NbV2P [Cmcm] by time-dependent r2SCAN => main EELS peak energy (TDDFT) 22.3 eV
LiGd2RuO6 [P2_1/c] by time-dependent r2SCAN => main EELS peak energy (TDDFT) 34.9 eV
Sr3PuO6 [R-3] by time-dependent r2SCAN => main EELS peak energy (TDDFT) 32.9 eV
Co19Si8B4 [C2] by time-dependent r2SCAN => main EELS peak energy (TDDFT) 24.0 eV
Eu2Os2B2C [C2/m] by time-dependent r2SCAN => main EELS peak energy (TDDFT) 31.7 eV
FeB-type TiB by time-dependent r2SCAN => main EELS peak energy (TDDFT) 21.5 eV
V3S4 [C2/m] by time-dependent LDA => main EELS peak energy (TDDFT) 22.3 eV
MgCo2Mn2O8 [Imm2] by time-dependent r2SCAN => main EELS peak energy (TDDFT) 26.6 eV
YCo9Si2 [I4_1/amd] by time-dependent r2SCAN => main EELS peak energy (TDDFT) 21.6 eV
Co9Si4B2 [I-42m] by time-dependent r2SCAN => main EELS peak energy (TDDFT) 24.0 eV
B2 FeSi by time-dependent r2SCAN => main EELS peak energy (TDDFT) 24.7 eV
Cu3FeS4 [I-42m] by time-dependent r2SCAN => main EELS peak energy (TDDFT) 20.6 eV